Computed values

r²SCAN predicts that Sc3ZrGa12 (P4/mmm) has a shear modulus G of 36.7 GPa, a Young's modulus of 96.7 GPa, a lateral contraction ratio ν of 0.32, a volumetric mass density of 6.51 g/cm³, a bulk modulus of elasticity of 87.6 GPa and an A^U of 0.29.
r²SCAN+rVV10 predicts that C8H10CoN4O6S2 (P-1) has a shear modulus G of 14.2 GPa, a Young's modulus of 37.3 GPa, a lateral contraction ratio ν of 0.32, a volumetric mass density of 2.11 g/cm³, a bulk modulus of elasticity of 29.2 GPa and an A^U of 5.7.